* P42/nmc ZrO2(100) on P2/c InTaO4(110): r2SCAN+rVV10 with HSE06 band edges valence offset (film less substrate) 0.408 eV, conduction offset (film less substrate) 0.742 eV
* hexagonal CdSe(112̄0)/trigonal La₂O₃(011̄1) interface, coincidence cell 2: r2SCAN+rVV10 with HSE06 band edges valence offset (film less substrate) 0.837 eV, conduction offset (film less substrate) -2.98 eV